rev-vdW-DF2 gives a sheet of Hf2ZrS3Se3 (P31m) (1 layer) an electron effective mass of 0.40 m_e.